Simulation summary

[LDA] RbSc5Te4Se4 (space group Cm) (remark: doubtful: it includes the strain energy of another functional's geometry): heat of formation = -1.53 eV/atom
[HISS+SOC] Al3B2P4As (space group Cm) (remark: doubtful): harmonic average of the effective mass of holes over crystal directions = 0.345 m_e
[MACE-MPA-0 (machine-learned potential)] Y₃PdIn₅ (space group P6̄2m, no. 189): V/N = 24.6 Å^3/atom
[r2SCAN] LaAsS (010) surface (space group Pnma, no. 62), 7.9 Å thick: E_vac − E_VBM = 4.41 eV
[r2SCAN+D3(BJ)-ATM] Sr₅Cu₂O₈ (space group I4/mmm, no. 139), neutral missing oxygen atom (VO), 45-site supercell, all Δμ = 0 relative to the elemental phases (remark: doubtful: it includes the strain energy of another functional's geometry): E_form = 2.79 eV
[LDA] LiCN (space group Pnma), Mg substituting for Li, 1 in 16: total magnetization of the cell = 0.997 μ_B, maximum local spin moment = 0.070 μ_B
[r2SCAN] anti-K2NiF4-type K₄OBr₂ (100) surface, 10.2 Å thick: theoretical lowest direct band-gap energy E_dir = 1.483 eV
[PBEsol] HfZr2Ti2N5 (space group I4mm): V/N = 10.9 Å^3/atom